Ag4Au2TaNbS8 (P-4m2) | AM05 | mixing enthalpy with respect to P-4m2 Ag6TaNbS8 and P-4m2 Au6TaNbS8 -0.418 meV per atom